tetragonal GaInCuAgSe4 [No. 82] was studied in r2SCAN+rVV10, where its volume equals 24.3 Å³ per atom.
LiB6C [Amm2] was studied in r2SCAN+rVV10, where its volume equals 7.4 Å³ per atom.
V48Ga15BC16 [Pmm2] was studied in r2SCAN, where its volume equals 11.9 Å³ per atom.
Within r2SCAN, orthorhombic PbHg3 [No. 63] is found to have a volume of 29.3 Å³ per atom.
rhombohedral Ru3ReSi4 [No. 146] (spin-restricted) was studied in r2SCAN, where its volume equals 13.2 Å³ per atom.
orthorhombic SnHfO4 [No. 65] was studied in HSE06, where its volume equals 12.3 Å³ per atom.
Within r2SCAN, trigonal ZnCaLiSiC6 [No. 156] is found to have a volume of 12.8 Å³ per atom.
Within r2SCAN, orthorhombic Al16CuPd6Sc6 [No. 71] is found to have a volume of 16.4 Å³ per atom.
monoclinic Pb8Li6NaCl24 [No. 5] was studied in HSE06, where its volume equals 28.9 Å³ per atom.
Within r2SCAN, rhombohedral ordered SnSe0.75S1.25 [No. 160] is found to have a volume of 25.0 Å³ per atom.
Within PBEsol, monoclinic In4Ni4LaNa [No. 10] is found to have a volume of 19.8 Å³ per atom.
tetragonal La2CaO2 [No. 139] was studied in PBEsol, where its volume equals 29.4 Å³ per atom.
Within r2SCAN, trigonal Yb3LaH9 [No. 156] is found to have a volume of 11.8 Å³ per atom.
cubic Mo8Ca8Ba15O48 [No. 216] was studied in r2SCAN, where its volume equals 15.0 Å³ per atom.
Within r2SCAN, orthorhombic Pd16Hf5ScSi7 [No. 25] is found to have a volume of 15.3 Å³ per atom.
Within HSE06, monoclinic ZrPb3O8 [No. 3] is found to have a volume of 13.2 Å³ per atom.
Within r2SCAN, Lu8Al7SbO24 [P-1] is found to have a volume of 10.5 Å³ per atom.
Within LDA, orthorhombic PtSbAs [No. 62] is found to have a volume of 21.2 Å³ per atom.
Within r2SCAN, tetragonal Mn4GeAs [No. 99] is found to have a volume of 15.6 Å³ per atom.
VSeS [F-43m] was studied in r2SCAN, where its volume equals 19.6 Å³ per atom.
tetragonal CdCu2Ge5S12 [No. 82] was studied in r2SCAN, where its volume equals 21.8 Å³ per atom.
rhombohedral PbC2O6 [No. 148] was studied in r2SCAN, where its volume equals 12.6 Å³ per atom.
trigonal Pt2Zr4C3 [No. 164] was studied in r2SCAN, where its volume equals 15.0 Å³ per atom.
Within r2SCAN, rhombohedral Al7Ta4Zr2 [No. 166] is found to have a volume of 16.9 Å³ per atom.